First-principles data

Crystal & Space group & Case & Theory & Remark & Result \\
\hline
oxygen vacancy near the a-Al2O3/a-InGaZnO4 interface & - & at a depth of 5.1 Å in amorphous Al2O3 from interface 2, 3-fold coordinated by Al & hybrid DFT (HSE06) & one site in one model; one charge is only metastable; includes a wider rearrangement of the stack; not converged with the cell's size; a lower structure may be missing; this method missed its lab check & ε(+2/0) − E_VBM, a-Al2O3 3.68 eV; (+2/0) charge transition level below the CBM of amorphous Al2O3 1.76 eV \\
B substituting for the C atom at a dangling-bond site (three Si back bonds) near the interface between SiO2 and the polar faces of 4H-SiC & - & 0.9 Å deep in 4H-SiC, interface 2, C-face (000-1) 4H-SiC/SiO2 & hybrid DFT (HSE06) & one site in one model & total spin magnetisation in charge state -1 1 μB; shortest bond length of the B atom, to Si, charge state -1 1.895 Å; Q(B) from IAO analysis, charge state -1 -0.93 e; peak single-atom spin from Hirshfeld population analysis, on B, in the -1 charge state 0.49 μB \\
tetragonal P42/nmc phase of ZrO2 with Y (3.12% of cation sites) and Ga (3.12% of cation sites), charge-balanced by vacancies on 1.56% of the O sublattice & - & cell and ions relaxed to zero stress, single Zr30YGaO63 SQS cell & DFT-LDA & the same calculation in r2SCAN+rVV10 missed its lab check & energy difference from the polar Pca2_1 phase, E − E(Pca2_1) -22.1 meV per formula unit \\
beta-Si3N4 & P63/m & Mg on Si's site, charge -1, spin 1/2, about Cs symmetry, nucleus: Si with 4 N at 1.64 to 1.77 Å, 3.52 Å from the atom with the most spin, mean of 2 alike & PBEsol on HSE06 geometries & the isotropic part lacks core polarization & ²⁹Si isotropic hyperfine coupling constant 3.58 MHz; anisotropic HF interaction constant b for ²⁹Si (defined by A∥ = a + 2b) -0.33 MHz \\
wurtzite ZnO with Ca on 33.3% of the cation sites & - & stress-free, one quasi-random Zn32Ca16O48 cell, uniform polarization reversal through the layered hexagonal structure & DFT-LDA & the same calculation in r2SCAN+rVV10 missed its lab check; real films switch at far lower fields & forward intrinsic coercive field (maximum-slope estimate from the switching path) 9.6 MV/cm; intrinsic switching field from the maximum slope of the energy path, backward 9.6 MV/cm \\
amorphous HfO2 on amorphous In2O3 & - & In atom (bonded to 4 O at 2.06 to 2.16 Å; 0.9 Å into the amorphous HfO2 from the interface) in a stack & hybrid DFT (HSE06) & one small model of the interface & IAO partial charge on In in the ground state 1.22 e \\
In(acac)3 adsorbed on hydroxylated β-Ga2O3(010), with 5.8 terminal OH and 5.8 bridging OH per nm² & - & molecular adsorption, coverage 0.49 nm⁻² & HSE06-D3//r2SCAN+rVV10 & not checked against measurements; partly dissociated, with a bond stretched by over 18% & E_slab+ads − E_slab − E_ads,free -1.69 eV \\
rocksalt lutetium monosulfide & - & structure optimized with r2SCAN & LAK + Boltzmann transport with a constant relaxation time & the same calculation in r2SCAN missed its lab check on Hall coefficients for a constant mean free path & low-field ordinary Hall constant at 295 K (positive if hole-like) -1.99 ×10⁻¹⁰ m³/C \\
ZrO2 in the tetragonal P42/nmc structure with Lu replacing 12.5% of the cations, charge-balanced by vacancies on 3.12% of the O sites & - & cell and ions relaxed to zero stress, single Zr28Lu4O62 SQS cell & HSE06 on r2SCAN+rVV10 geometries & not checked against measurements & calculated E_gap (counting any defect levels) 5.51 eV \\
Ni3Si & Pm-3m & interstitial O, under 1 bar of O2, if no compound forms & DFT (r2SCAN) & not checked against measurements & log₁₀ ceq (dissolved O atoms per host atom, T = 100 °C) -18.6; log₁₀ ceq (dissolved O atoms per host atom, T = 400 °C) -12.4; log₁₀ ceq (dissolved O atoms per host atom, T = 800 °C) -9.5 \\
polar orthorhombic (Pca21) Hf0.5Zr0.5O2 with Co on 6.25% of the cation sites and compensating vacancies on 3.12% of the O sites & - & stress-free, one quasi-random Hf15Zr15Co2O62 cell, single domain, axis 1 the long one and 3 along the polarization as counted from fluorite & DFT (r2SCAN) & not checked against measurements & piezoelectric stress coefficient e33 -0.79 C m⁻²; piezoelectric stress coefficient e31 -0.99 C m⁻²; piezoelectric stress coefficient e32 -1.20 C m⁻²; piezoelectric stress coefficient e15 -0.02 C m⁻²; piezoelectric stress coefficient e24 0.61 C m⁻² \\
gaseous B(iPr)Cl2 & - & name: dichloro(isopropyl)borane & r2SCAN-D4//ωB97X-D3(BJ) & this method's mean absolute error is over its lab check's limit & IE_v 10.24 eV \\
clean Mo(110) surface & - & reaction Ru(tmm)(CO)3 → C7H5O3Ru* + H* (by C-H scission; Ru(tmm)(CO)3 = tricarbonyl(trimethylenemethane)ruthenium), 1.12 nm² supercell & r2SCAN+rVV10 & this method missed its lab check on barriers; the adsorbed molecule has a nearly broken bond & Ea from the adsorbed state 0.55 eV \\
ZnInGaO4 (indium gallium zinc oxide) & #160 & point defect Ir_Ga & DFT (r2SCAN) & - & nearest-neighbor Ir-O distance (charge state +3) 1.88 Å; off-center distance of the Ir dopant, charge state +3 0.12 Å; nearest-neighbor Ir-O distance (charge state +2) 1.93 Å; off-center distance of the Ir dopant, charge state +2 0.01 Å; nearest-neighbor Ir-O distance (charge state +1) 1.93 Å; off-center distance of the Ir dopant, charge state +1 0.14 Å \\
H/Si(001)-(2×1) & - & band of the Si-H stretch of SiH bonded to two Si (one mode per cell) at the reacting site after the step H* + H* → H2(g) (with both atoms from the first of two neighbouring top atoms that aren't dimerised (SiH-H and SiH-H); each site atom also has an outer H), cell area 2.4 nm² & DFT (PBEsol) & the product may have lower forms & mean length of the bonds involved in the stretch 1.508 Å \\
amorphous SiOCN with 11 at.% H (Si40O40N18C10H14 model) & - & one Ne atom, migration bottleneck in a single cell, within a ring of 9 Si, 6 N and 3 O, nearest atom of the unperturbed glass 1.61 Å from the center, Ne–H the shortest contact at 1.99 Å & rev-vdW-DF2 on r2SCAN+rVV10 geometries & not checked against measurements; the glass is a bond-switching model & gas permeation barrier, taken as the maximum insertion energy along the easiest path through the glass with respect to the free gas 0.43 eV; diffusion activation energy ED (maximum along the most favourable pathway through the glass, measured from the most stable site) 0.54 eV \\